amorphous In-Ga-Zn-O (In:Ga:Zn = 5:1:3), O atom (bonded to 3 In; 2.81 Å from the defect) at an O vacancy holding one H (charge +1; as H on metal; the missing O was bonded to 3 In and 1 Zn; nearest metals Zn at 1.8 Å, In at 2.2 Å, In at 2.3 Å, In at 2.5 Å and In at 3.6 Å) by LAK on r²SCAN geometries (remark: such values missed their lab check; a learned potential made the glass) -> NQCC C_Q for ¹⁷O 4.46 MHz
gas-phase DI channel e⁻ + AsHBr2 → 2e⁻ + AsBr2⁺ + H by PBE0-D3(BJ)//ωB97X-D3(BJ) (remark: not checked against measurements) -> reaction threshold energy from thermochemistry at 0 K 11.05 eV
bare monoclinic HfO2(001), etch step PF3(g) → F (on 2 Hf) + PF2 (on 1 Hf and 1 O) (PF3 breaking its P-F bond), 1.06 nm² cell by HSE06-D3(BJ)//r²SCAN+rVV10 (remark: not checked against measurements; the surface is metastable, as it has a lower form) -> reactant adsorption energy before reaction (negative means binding) -0.76 eV, energy of reaction, separated reactants to product -3.22 eV
V_N near the interfaces of Si3N4 on polar-terminated GaN, 3.3 Å into the GaN from interface 2 (N-face (000-1) GaN against Si3N4), site bonded to 4 Ga by HSE06 (remark: one site in one model; this method missed its lab check) -> Hubbard U of the defect level, U_eff, with q = +2 as the middle charge state -0.05 eV, Hubbard U of the defect level, U_eff, with q = +1 as the middle charge state 2.28 eV, Hubbard U of the defect level, U_eff, with q = 0 as the middle charge state 0.07 eV
glassy InGaZnO4, O atom (bonded to 1 In, 1 Ga and 1 Zn; 3.83 Å from the defect) at interstitial H (charge -1; as H on metal; nearest metals In at 1.9 Å, In at 2.0 Å, Ga at 3.2 Å, Ga at 3.3 Å and Ga at 3.4 Å) by r2SCAN (remark: such values missed their lab check; a learned potential made the glass; usually not the lowest form at this charge; includes a lasting rearrangement of the glass; the sign means little, as η is near 1) -> NQCC C_Q for ¹⁷O -4.86 MHz, ηQ 0.94
fluorinated rutile SnO2(110), with 4.7 terminal F and 4.7 bridging F per nm², etch step *SnF + *O + HF(g) + H2O(g) → *SnF-F + *O-H + H2O(g) (HF splitting its H-F bond over SnF and O, with H2O as the proton's relay), 1.29 nm² cell by rev-vdW-DF2//r²SCAN+rVV10 (remark: not checked against measurements; other bonds change too; sensitive to the slab's thickness) -> energy of the separated products relative to the separated reactants, at the most favourable site found 1.18 eV
tetragonal (P42/nmc) Hf0.5Zr0.5O2 with Se on 3.12% of the anion sites, stress-free, one quasi-random Hf16Zr16O62Se2 cell by r²SCAN+rVV10 (remark: the tetragonal cell is distorted, and is tetragonal only on average) -> theoretical density 8.168 g cm⁻³, effective polar-mode frequency 251 cm⁻¹
normally coordinated O atom near the a-Al2O3/bixbyite In2O3(001) interface, 0.1 Å into the amorphous Al2O3 from interface 1, total charge +1, reaction: O-H → H on another O, sought towards the channel's middle by HSE06 (remark: one path at one site in one model; not checked against measurements) -> activation barrier in the forward direction 0.02 eV, reverse energy barrier 0.69 eV, energy change of the reaction (products minus reactants) -0.67 eV
ZrCl4(ads) on TiN(111) with oxygen termination (1 ML, next nitrogen sites) and an H:O ratio of 1:3 in the terminating layer, H being bound to O, molecular adsorption, coverage 1.08 nm⁻² by vdW-DF2 (remark: an idealized termination) -> minimum Zr-O distance between adsorbate Zr and surface O 2.10 Å
Ti-doped t-HfO2 (P42/nmc, 6.25% Ti on cation sites), epitaxially strained to the (001) plane of the polar phase at -2% biaxial strain, in its own lowest-energy orientation, single Hf30Ti2O64 SQS by r²SCAN+rVV10 (remark: the tetragonal cell is distorted, and is tetragonal only on average) -> effective coordination number of Ti 4.7, average bond length lav of Ti 1.899 Å, effective coordination number of Hf 6.5, average bond length lav of Hf 2.113 Å, effective coordination number of O 3.2, average bond length lav of O 2.100 Å
clean NiSi(010) surface (indexed in Pnma with b as the shortest axis), F atom (bonded to Si of the surface; one of 3 alike) of reacted SF6 (split into F3S (on Ni) and 3 × F (on Si)), adsorption density 0.89 nm⁻² by PBEsol ΔSCF on r²SCAN+rVV10 geometries (remark: not checked against measurements; the thin slab distorts; the surface is metastable, as it has a lower form; other products may be lower) -> F 1s binding energy plus the adsorbate-free surface's work function minus the 1s binding energy of F bonded to S in gaseous SF6 -5.01 eV
4H-SiC in P63mc, Fe on C's site, on the 2a site with 4 Si neighbours at a mean 1.89 Å by HSE06 (remark: this method missed its lab check on levels) -> spectral width of the emission at room temperature (h⁺ capture, initial q = 0) 0.48 eV